Relaxed structures from a DFT study of an Al vacancy near the interface of pseudomorphic Al0.5Ga0.5N on GaN(0001)

They can include metastable forms and reference structures, such as a clean host or a free molecule. Learned potentials proposed many of the starting structures, and made any amorphous part.

A periodic cell (Al79Ga240N320, charge -1, net moment 2 μB), relaxed in HSE06:
639
Lattice="12.7344 11.0283 0 -12.7344 11.0283 0 0 0 25.6158" pbc="T T T"
N 0.002 1.84 0.727
N -4.778 4.595 0.682
N -1.59 4.597 0.727
N 1.589 4.594 0.683
N 4.776 4.594 0.729
N -6.37 7.351 0.683
N -3.182 7.353 0.728
N -0.003 7.351 0.684
N 3.183 7.355 0.729
N 6.364 7.351 0.666
N -11.14 10.111 0.727
N -7.961 10.108 0.684
N -4.774 10.109 0.729
N -1.595 10.107 0.684
N 1.592 10.112 0.728
N 4.771 10.11 0.678
N 7.961 10.112 0.72
N 11.141 10.11 0.68
N -9.553 12.865 0.683
N -6.366 12.866 0.729
N -3.186 12.863 0.683
N 0.001 12.868 0.728
N 3.18 12.867 0.682
N 6.369 12.869 0.724
N 9.549 12.867 0.68
N -4.778 15.621 0.678
N -1.59 15.625 0.725
N 1.589 15.623 0.683
N 4.777 15.625 0.727
N -3.181 18.382 0.72
N -0.002 18.38 0.681
N 3.186 18.382 0.728
Ga -3.189 3.673 1.333
Ga 0.004 3.679 1.348
Ga 3.178 3.673 1.335
Ga -4.781 6.43 1.335
Ga -1.588 6.436 1.349
Ga 1.586 6.43 1.335
Ga 4.783 6.438 1.34
Ga -9.547 9.193 1.348
Ga -6.373 9.187 1.335
Ga -3.179 9.193 1.349
Ga -0.005 9.188 1.335
Ga 3.189 9.196 1.345
Ga 6.362 9.187 1.322
Ga 9.554 9.194 1.34
Ga -11.139 11.95 1.347
Ga -7.964 11.944 1.335
Ga -4.77 11.949 1.348
Ga -1.597 11.945 1.334
Ga 4.77 11.946 1.33
Ga 11.137 11.945 1.331
Ga 1.596 11.952 1.347
Ga 7.963 11.95 1.342
Ga -6.361 14.707 1.345
Ga -3.189 14.702 1.33
Ga 0.004 14.709 1.346
Ga 3.178 14.703 1.333
Ga 6.371 14.707 1.346
Ga -4.782 17.46 1.322
Ga -1.589 17.465 1.342
Ga 1.586 17.46 1.333
Ga 4.78 17.464 1.348
Ga -0.006 20.216 1.331
N -3.186 3.676 3.295
N 0.001 3.678 3.304
N 3.181 3.675 3.296
N -4.778 6.432 3.296
N -1.591 6.434 3.305
N 1.589 6.432 3.296
N 4.777 6.435 3.298
N -9.55 9.191 3.304
N -6.37 9.189 3.297
N -3.183 9.191 3.305
N -0.003 9.189 3.297
N 3.185 9.192 3.302
N 6.364 9.189 3.288
N 9.552 9.192 3.298
N -11.141 11.949 3.304
N -7.962 11.946 3.297
N -4.774 11.948 3.304
N -1.594 11.946 3.296
N 1.593 11.949 3.304
N 4.773 11.947 3.293
N 7.96 11.949 3.3
N 11.14 11.947 3.294
N -6.366 14.705 3.302
N -3.186 14.703 3.293
N 0.001 14.706 3.303
N 3.181 14.704 3.295
N 6.368 14.706 3.303
N -4.779 17.461 3.288
N -1.591 17.463 3.3
N 1.589 17.461 3.295
N 4.777 17.463 3.304
N -0.003 20.218 3.294
Ga -0.002 1.837 3.93
Ga -4.775 4.595 3.934
Ga -1.594 4.594 3.931
Ga 1.592 4.596 3.935
Ga 4.774 4.596 3.928
Ga -6.367 7.353 3.935
Ga -3.185 7.352 3.932
Ga 0 7.353 3.935
Ga 3.183 7.352 3.928
Ga 6.368 7.354 3.928
Ga -11.145 10.109 3.93
Ga -7.959 10.11 3.935
Ga -4.777 10.109 3.932
Ga -1.592 10.11 3.935
Ga 1.591 10.109 3.93
Ga 4.777 10.11 3.93
Ga 7.957 10.108 3.925
Ga 11.142 10.11 3.931
Ga -9.551 12.867 3.935
Ga -6.369 12.866 3.93
Ga -3.183 12.868 3.933
Ga -0.002 12.867 3.93
Ga 3.184 12.867 3.933
Ga 6.366 12.866 3.928
Ga 9.55 12.867 3.932
Ga -4.775 15.626 3.93
Ga -1.594 15.624 3.928
Ga 1.592 15.624 3.933
Ga 4.774 15.623 3.931
Ga -3.186 18.38 3.925
Ga -0.001 18.381 3.932
Ga 3.181 18.38 3.931
N -0.001 1.838 5.89
N -4.776 4.595 5.892
N -1.593 4.595 5.891
N 1.591 4.595 5.892
N 4.774 4.595 5.888
N -6.368 7.352 5.893
N -3.185 7.352 5.891
N -0.001 7.352 5.893
N 3.183 7.352 5.888
N 6.367 7.353 5.887
N -11.144 10.109 5.89
N -7.96 10.109 5.893
N -4.777 10.109 5.891
N -1.593 10.11 5.893
N 1.591 10.109 5.89
N 4.775 10.11 5.888
N 7.957 10.109 5.885
N 11.142 10.11 5.889
N -9.552 12.866 5.892
N -6.369 12.866 5.89
N -3.184 12.867 5.891
N -0.001 12.866 5.89
N 3.183 12.867 5.891
N 6.366 12.866 5.888
N 9.55 12.867 5.89
N -4.776 15.624 5.888
N -1.593 15.623 5.888
N 1.591 15.624 5.891
N 4.774 15.623 5.89
N -3.185 18.38 5.885
N -0.001 18.381 5.89
N 3.182 18.38 5.891
Ga -3.185 3.676 6.525
Ga -0.002 3.676 6.525
Ga 3.184 3.677 6.525
Ga -4.776 6.433 6.526
Ga -1.593 6.433 6.526
Ga 1.592 6.434 6.525
Ga 4.775 6.434 6.522
Ga -9.553 9.19 6.525
Ga -6.368 9.19 6.526
Ga -3.185 9.19 6.526
Ga 0 9.191 6.525
Ga 3.183 9.19 6.523
Ga 6.367 9.191 6.522
Ga 9.549 9.19 6.521
Ga -11.144 11.947 6.525
Ga -7.96 11.948 6.525
Ga -4.777 11.947 6.525
Ga -1.592 11.948 6.525
Ga 1.591 11.948 6.524
Ga 4.775 11.947 6.523
Ga 7.957 11.946 6.523
Ga 11.141 11.947 6.524
Ga -6.368 14.705 6.523
Ga -3.184 14.705 6.523
Ga -0.002 14.705 6.524
Ga 3.183 14.705 6.525
Ga 6.366 14.704 6.525
Ga -4.776 17.462 6.522
Ga -1.594 17.462 6.522
Ga 1.59 17.462 6.525
Ga 4.774 17.461 6.526
Ga -0.002 20.219 6.524
N -3.185 3.676 8.482
N -0.002 3.676 8.484
N 3.183 3.676 8.481
N -4.777 6.433 8.483
N -1.593 6.433 8.485
N 1.591 6.434 8.481
N 4.774 6.433 8.481
N -9.553 9.19 8.485
N -6.368 9.19 8.483
N -3.185 9.19 8.485
N -0.001 9.191 8.482
N 3.182 9.19 8.482
N 6.366 9.19 8.477
N 9.549 9.19 8.48
N -11.144 11.947 8.484
N -7.96 11.947 8.482
N -4.777 11.947 8.483
N -1.593 11.948 8.482
N 1.59 11.948 8.483
N 4.774 11.948 8.479
N 7.957 11.947 8.481
N 11.141 11.947 8.48
N -6.369 14.704 8.482
N -3.185 14.705 8.479
N -0.002 14.704 8.483
N 3.182 14.705 8.482
N 6.365 14.704 8.483
N -4.777 17.462 8.477
N -1.594 17.461 8.481
N 1.59 17.461 8.482
N 4.774 17.461 8.485
N -0.001 20.219 8.48
Ga -0.003 1.837 9.12
Ga -4.776 4.595 9.117
Ga -1.594 4.594 9.12
Ga 1.592 4.596 9.116
Ga 4.774 4.596 9.119
Ga -6.368 7.352 9.118
Ga -3.186 7.351 9.12
Ga 0 7.353 9.116
Ga 3.183 7.352 9.119
Ga 6.368 7.353 9.115
Ga -11.146 10.108 9.12
Ga -7.96 10.11 9.117
Ga -4.778 10.109 9.12
Ga -1.592 10.11 9.117
Ga 1.59 10.109 9.118
Ga 4.776 10.11 9.115
Ga 7.956 10.108 9.118
Ga 11.141 10.109 9.116
Ga -9.551 12.867 9.116
Ga -6.369 12.866 9.118
Ga -3.184 12.868 9.116
Ga -0.002 12.866 9.12
Ga 3.184 12.867 9.117
Ga 6.365 12.865 9.119
Ga 9.55 12.866 9.117
Ga -4.775 15.625 9.115
Ga -1.595 15.624 9.118
Ga 1.591 15.624 9.117
Ga 4.773 15.622 9.12
Ga -3.187 18.38 9.118
Ga -0.002 18.381 9.116
Ga 3.18 18.379 9.12
N -0.004 1.836 11.078
N -4.775 4.595 11.073
N -1.596 4.593 11.079
N 1.592 4.596 11.071
N 4.771 4.595 11.077
N -6.367 7.353 11.073
N -3.188 7.35 11.079
N 0 7.353 11.072
N 3.181 7.35 11.077
N 6.368 7.354 11.068
N -11.147 10.107 11.078
N -7.959 10.11 11.073
N -4.779 10.107 11.078
N -1.591 10.111 11.072
N 1.587 10.109 11.075
N 4.777 10.111 11.068
N 7.955 10.108 11.073
N 11.143 10.111 11.069
N -9.55 12.867 11.072
N -6.371 12.864 11.075
N -3.183 12.868 11.071
N -0.004 12.866 11.078
N 3.184 12.868 11.071
N 6.363 12.865 11.076
N 9.551 12.867 11.071
N -4.774 15.626 11.068
N -1.596 15.622 11.075
N 1.592 15.624 11.072
N 4.771 15.621 11.079
N -3.188 18.379 11.073
N 0 18.382 11.071
N 3.179 18.378 11.078
Ga -3.188 3.673 11.719
Ga 0.001 3.676 11.708
Ga 3.18 3.675 11.716
Ga -4.779 6.43 11.718
Ga -1.591 6.434 11.707
Ga 1.589 6.432 11.716
Ga 4.78 6.437 11.71
Ga -9.551 9.191 11.707
Ga -6.371 9.188 11.718
Ga -3.183 9.191 11.707
Ga -0.003 9.19 11.718
Ga 3.185 9.194 11.704
Ga 6.365 9.188 11.72
Ga 9.55 9.191 11.708
Ga -11.143 11.948 11.707
Ga -7.962 11.946 11.718
Ga -4.775 11.949 11.707
Ga -1.596 11.947 11.718
Ga 1.592 11.949 11.707
Ga 4.772 11.945 11.719
Ga 7.958 11.946 11.709
Ga 11.138 11.944 11.718
Ga -6.365 14.706 11.703
Ga -3.188 14.705 11.719
Ga -0.002 14.707 11.709
Ga 3.179 14.702 11.719
Ga 6.367 14.703 11.709
Ga -4.779 17.462 11.72
Ga -1.594 17.463 11.708
Ga 1.586 17.46 11.718
Ga 4.775 17.461 11.708
Ga -0.006 20.217 11.718
N -3.215 3.659 13.684
N 0.03 3.694 13.661
N 3.151 3.657 13.68
N -4.807 6.415 13.684
N 1.559 6.415 13.68
N -1.562 6.451 13.66
N 4.808 6.453 13.663
N -9.521 9.207 13.66
N -6.399 9.172 13.684
N -3.154 9.207 13.66
N -0.031 9.173 13.683
N 3.211 9.211 13.651
N 6.336 9.173 13.678
N 9.581 9.209 13.653
N -7.99 11.929 13.683
N -1.624 11.93 13.683
N 4.744 11.931 13.68
N 11.112 11.93 13.682
N -11.113 11.964 13.66
N -4.745 11.964 13.659
N 1.62 11.967 13.659
N 7.988 11.966 13.657
N -6.336 14.719 13.651
N -3.215 14.687 13.68
N 0.027 14.723 13.66
N 3.151 14.688 13.684
N 6.396 14.721 13.661
N -4.807 17.445 13.678
N 1.56 17.444 13.683
N -1.563 17.479 13.657
N 4.804 17.478 13.66
N -0.032 20.201 13.682
Ga 0 1.838 14.282
Al -4.778 4.592 14.268
Ga -1.59 4.595 14.281
Al 1.591 4.595 14.267
Ga 4.781 4.593 14.271
Al -6.37 7.35 14.267
Ga -3.182 7.353 14.28
Al -0.002 7.352 14.266
Ga 3.184 7.36 14.271
Al 6.374 7.358 14.284
Ga -11.143 10.109 14.281
Al -7.962 10.108 14.267
Ga -4.774 10.111 14.28
Al -1.594 10.109 14.267
Ga 1.595 10.113 14.281
Al 4.776 10.107 14.273
Ga 7.96 10.108 14.292
Al 11.136 10.107 14.269
Al -9.553 12.865 14.266
Ga -6.364 12.869 14.281
Al -3.186 12.868 14.269
Ga 0 12.87 14.282
Al 3.182 12.865 14.27
Ga 6.369 12.863 14.287
Al 9.546 12.863 14.269
Al -4.778 15.627 14.273
Ga -1.595 15.628 14.287
Al 1.587 15.623 14.268
Ga 4.776 15.622 14.282
Ga -3.186 18.383 14.292
Al -0.007 18.379 14.268
Ga 3.183 18.381 14.281
N 0.03 1.857 16.238
N -4.808 4.575 16.163
N -1.562 4.612 16.238
N 1.562 4.578 16.164
N 4.806 4.603 16.223
N -6.4 7.332 16.162
N -0.034 7.334 16.161
N 6.339 7.338 16.172
N -3.156 7.367 16.237
N 3.205 7.377 16.223
N -11.113 10.125 16.237
N -7.992 10.088 16.162
N -4.748 10.122 16.237
N -1.627 10.088 16.161
N 1.614 10.13 16.237
N 4.731 10.094 16.152
N 7.995 10.128 16.23
N 11.114 10.095 16.162
N -9.583 12.845 16.161
N -3.217 12.843 16.161
N -6.339 12.876 16.237
N 0.024 12.886 16.238
N 3.146 12.852 16.161
N 6.394 12.881 16.24
N 9.52 12.85 16.161
N -4.813 15.594 16.152
N -1.569 15.642 16.24
N 1.555 15.607 16.163
N 4.803 15.64 16.238
N -3.151 18.405 16.23
N -0.032 18.363 16.16
N 3.212 18.397 16.237
Al 4.792 6.444 16.748
Ga -3.193 3.667 16.809
Al 0.008 3.68 16.803
Ga 3.18 3.671 16.805
Ga -4.786 6.425 16.807
Al -1.586 6.436 16.801
Ga 1.586 6.433 16.805
Al -9.547 9.192 16.802
Ga -6.377 9.183 16.806
Al -3.179 9.191 16.802
Ga -0.01 9.187 16.806
Al 3.193 9.202 16.8
Al 9.55 9.192 16.808
Al -11.138 11.949 16.801
Ga -7.967 11.94 16.806
Al -4.768 11.948 16.802
Ga -1.604 11.943 16.807
Ga 4.763 11.932 16.819
Al 7.963 11.941 16.815
Ga 11.131 11.941 16.809
Al 1.595 11.956 16.803
Al -6.354 14.708 16.8
Ga -3.204 14.704 16.818
Al -0.002 14.712 16.806
Ga 3.17 14.699 16.808
Al 6.371 14.702 16.806
Al -1.597 17.471 16.814
Ga 1.577 17.459 16.809
Al 4.779 17.463 16.803
Ga -0.014 20.212 16.808
Ga 6.356 9.181 16.885
Ga -4.791 17.459 16.886
N 4.547 6.301 18.615
N 0.037 3.698 18.698
N -1.562 6.455 18.696
N -9.515 9.21 18.697
N -3.15 9.205 18.697
N 3.203 9.228 18.698
N 9.592 9.216 18.699
N 6.315 9.388 18.743
N -11.109 11.963 18.696
N -4.739 11.951 18.698
N 1.616 11.977 18.698
N 8.014 12.004 18.701
N -6.326 14.702 18.698
N 0.034 14.725 18.699
N 6.4 14.731 18.699
N -4.634 17.32 18.744
N -1.519 17.484 18.701
N 4.812 17.483 18.697
N 3.147 3.638 18.767
N -3.207 3.671 18.768
N -4.808 6.415 18.766
N 1.542 6.418 18.767
N -6.399 9.167 18.766
N -0.034 9.171 18.767
N -7.99 11.921 18.767
N -1.618 11.912 18.766
N 11.118 11.935 18.768
N 4.709 11.981 18.772
N -3.192 14.632 18.771
N 3.142 14.706 18.767
N 1.57 17.451 18.767
N -0.027 20.205 18.768
Ga 0.01 1.843 19.334
Al -4.781 4.591 19.333
Ga -1.58 4.604 19.334
Al 1.591 4.593 19.332
Al -6.373 7.346 19.334
Ga -3.178 7.354 19.335
Al -0.016 7.352 19.334
Ga -11.136 10.111 19.334
Al -7.964 10.101 19.334
Ga -4.768 10.106 19.336
Al -1.597 10.099 19.335
Ga 1.594 10.128 19.334
Al 4.777 10.136 19.329
Ga 7.942 10.104 19.318
Al 11.129 10.104 19.332
Al -9.558 12.849 19.334
Al -3.181 12.84 19.337
Ga -6.352 12.859 19.335
Ga 0 12.877 19.334
Al 3.162 12.886 19.337
Ga 6.375 12.862 19.324
Al 9.551 12.872 19.335
Al -4.754 15.614 19.329
Ga -1.596 15.636 19.325
Al 1.578 15.63 19.334
Ga 4.783 15.628 19.333
Ga -3.2 18.372 19.318
Al 0 18.381 19.335
Ga 3.195 18.385 19.335
Ga 4.803 4.542 19.355
Ga 3.152 7.404 19.355
N -4.809 4.577 21.229
N 1.559 4.576 21.228
N -6.402 7.331 21.229
N -0.04 7.334 21.229
N -7.993 10.086 21.229
N -1.628 10.084 21.23
N 4.721 10.11 21.236
N 11.113 10.094 21.23
N -9.585 12.839 21.229
N -3.217 12.83 21.233
N 3.137 12.859 21.233
N 9.524 12.856 21.231
N -4.804 15.578 21.236
N 1.553 15.609 21.23
N -0.026 18.365 21.232
N 0.035 1.858 21.298
N -1.558 4.617 21.299
N 4.804 4.598 21.305
N -3.155 7.368 21.299
N 3.2 7.377 21.305
N -11.109 10.127 21.299
N -4.746 10.121 21.299
N 1.616 10.132 21.3
N 8.002 10.142 21.3
N -6.336 12.876 21.3
N 0.025 12.885 21.299
N 6.397 12.889 21.296
N -1.562 15.641 21.297
N 4.805 15.644 21.298
N -3.137 18.404 21.3
N 3.218 18.399 21.299
N 6.329 7.331 21.489
Ga 6.358 9.236 21.824
Ga -4.742 17.433 21.824
Ga -3.191 3.674 21.864
Al 0.006 3.679 21.865
Ga 3.167 3.659 21.866
Ga -4.786 6.426 21.864
Al -1.589 6.437 21.867
Ga 1.57 6.427 21.866
Al 4.731 6.408 21.875
Al -9.545 9.193 21.866
Ga -6.378 9.182 21.865
Al -3.179 9.191 21.867
Ga -0.011 9.186 21.866
Al 3.187 9.206 21.871
Al 9.555 9.195 21.857
Al -11.138 11.947 21.866
Ga -7.967 11.937 21.865
Al -4.769 11.944 21.868
Ga -1.6 11.937 21.866
Ga 11.134 11.943 21.862
Al 1.592 11.956 21.867
Ga 4.759 11.956 21.86
Al 7.968 11.957 21.857
Al -6.353 14.701 21.871
Ga -3.186 14.688 21.86
Al 0.001 14.711 21.862
Ga 3.169 14.707 21.865
Al 6.372 14.707 21.861
Al -1.582 17.467 21.857
Ga 1.583 17.46 21.865
Al 4.781 17.464 21.866
Ga -0.011 20.215 21.863
N -3.216 3.661 23.825
N 0.035 3.697 23.762
N 3.147 3.653 23.826
N -4.81 6.415 23.825
N 1.554 6.413 23.826
N 4.796 6.445 23.77
N -1.558 6.455 23.764
N -9.515 9.211 23.763
N -6.401 9.17 23.826
N -3.149 9.21 23.764
N -0.035 9.17 23.827
N 3.214 9.213 23.767
N 6.331 9.182 23.816
N 9.588 9.213 23.76
N -7.993 11.926 23.826
N -1.625 11.925 23.828
N 4.739 11.936 23.825
N 11.11 11.93 23.825
N -11.108 11.967 23.763
N -4.74 11.964 23.765
N 1.625 11.97 23.765
N 7.995 11.975 23.759
N -6.333 14.72 23.767
N -3.214 14.679 23.825
N 0.036 14.725 23.762
N 3.149 14.689 23.826
N 6.402 14.729 23.761
N -4.801 17.436 23.816
N 1.56 17.444 23.826
N -1.552 17.481 23.76
N 4.811 17.483 23.763
N -0.033 20.201 23.825
Ga 0.005 1.841 24.388
Al -4.78 4.594 24.397
Ga -1.586 4.599 24.389
Al 1.587 4.592 24.399
Ga 4.78 4.59 24.393
Al -6.371 7.35 24.399
Ga -3.179 7.355 24.39
Al -0.006 7.351 24.4
Ga 3.182 7.36 24.393
Al 6.368 7.353 24.371
Ga -11.138 10.111 24.389
Al -7.963 10.106 24.399
Ga -4.77 10.111 24.391
Al -1.596 10.106 24.4
Ga 1.595 10.116 24.39
Al 4.772 10.113 24.39
Ga 7.965 10.115 24.376
Al 11.138 10.108 24.394
Al -9.555 12.861 24.399
Ga -6.362 12.866 24.391
Al -3.186 12.862 24.398
Ga 0.004 12.872 24.389
Al 3.179 12.868 24.397
Ga 6.373 12.871 24.384
Al 9.547 12.866 24.395
Al -4.775 15.62 24.391
Ga -1.586 15.628 24.385
Al 1.587 15.623 24.397
Ga 4.781 15.627 24.388
Ga -3.177 18.384 24.377
Al -0.004 18.379 24.395
Ga 3.189 18.384 24.389
